interstitial C at the coincidence interface of C54 TiSi2(001) with Ru(0001), one impurity atom per 0.79 nm², supercell of 1:3 surface unit cells, 29.9° in-plane rotation, 2% and 1.4% strain applied to ruthenium, indexed with a < b < c
functional: r2SCAN
remark: not checked against measurements; an idealized interface, with no sites tried inside the Ru; the conductor would break within itself first
free-surface segregation energy from an interstitial site in bulk TiSi2 (negative if bound) (solute on the Ru fracture surface): -2.08 eV

interstitial O at the coincidence interface of C54 TiSi2(001) with Ta-terminated WC-type TaN(0001), one solute in every 1.38 nm², 7:19 surface cells coincident, 4.2° twist, TaN lattice strained by -1.2% and -1.8%, axes ordered from a (shortest) to c (longest)
functional: r2SCAN
remark: not checked against measurements; an idealized interface, with no sites tried inside the TaN; the host has moments that may be an artifact; the conductor would break within itself first
free-surface segregation energy from an interstitial site in bulk TiSi2 (negative if bound) (solute on the TaN fracture surface): -4.56 eV

interstitial C at the coincidence interface of C54 TiSi2(001) with two sheets of graphene, one solute atom per 0.59 nm², matched at 1:4 surface cells, rotated by 0.1°, graphene strained by -2.8% and -3.4%, with a the shortest axis and c the longest
functional: r²SCAN+rVV10
remark: not checked against measurements; an idealized interface, with no sites tried inside the graphene; may not be fully relaxed
free-surface segregation energy from an interstitial site in bulk TiSi2 (negative if bound) (solute on the graphene fracture surface): 4.49 eV